When a neutral Al-site vacancy (V<sub>Al</sub>) in a sheet of AlNaP<sub>2</sub>Se<sub>6</sub> (40-atom cell) is calculated with r²SCAN, the net spin magnetisation per cell is 3 Bohr magnetons and the maximum site-projected spin moment is 0.200 Bohr magnetons. We ran SevenNet-l3i5 (machine-learned potential) on a substitutional Au atom (Au<sub>Si</sub>) in hexagonal diamond Si (P6<sub>3</sub>/mmc) (1 in 48) and found that its energy of substitution is 0.45 eV. When a neutral Se interstitial (Se<sub>i</sub>) in Se<sub>6</sub>Sn<sub>2</sub>Zr (P-3m1) (36-atom cell, from the pure elements) is calculated with PET-OMat-S+D3(BJ) (machine-learned potential), the E<sub>form</sub> is 1.46 eV. We ran r²SCAN+D3(BJ)+SOC on a substitutional As impurity at the S site (As<sub>S</sub>) (site 2 of 6) in Cd<sub>7</sub>S<sub>6</sub>Se (R3m) (1 in 18) (remark: doubtful: it includes the strain energy of another functional's geometry) and found that its energy of substitution is 2.69 eV. When a (111) slab of Ga<sub>2</sub>NSc<sub>6</sub> (Fm-3m) (15.0 Å film) is calculated with r²SCAN, the DOS near E<sub>F</sub> (about ±0.2 eV) is 0.954 states/eV per atom. We ran SG4 on a (001) slab of AlPd<sub>8</sub> (I4/mmm) (7.7 Å film) and found that its work function φ is 4.89 eV. When a (101) slab of Cu<sub>3</sub>ScY<sub>2</sub> (P4/mmm) (12.7 Å film) is calculated with SG4 (remark: doubtful: it includes the strain energy of another functional's geometry), the surface energy γ is 1.61 J/m². When a neutral Pb-site vacancy (V<sub>Pb</sub>) in FeO<sub>6</sub>Pb<sub>2</sub>Ta (Amm2) (30-atom cell) is calculated with r²SCAN+rVV10 (remark: not the ground state), the theoretical width of the largest electronic gap close to E<sub>F</sub> is 0.291 eV and the theoretical HOMO-LUMO energy gap ΔE<sub>HL</sub> is 0.291 eV. We ran HSE on a (010)-oriented film of MoSiTa (about 12 Å thick ({100} on the underlying tetragonal axes)) and found that its work function φ is 3.81 eV. We ran GGA-PBEsol on a (11-20) slab of Co<sub>3</sub>Ir<sub>2</sub>Rh (P3m1) (3.9 Å film) and found that its work function φ is 4.73 eV. We ran GGA-PBEsol on Zr5TiSi4 (P4/m) and found that its atomic volume is 17.7 Å3/atom. We ran rMS-RPBEl on ScHfPt4Si2 (Amm2) and found that its DOS near E<sub>F</sub> (about ±0.4 eV) is 0.321 states/eV per atom.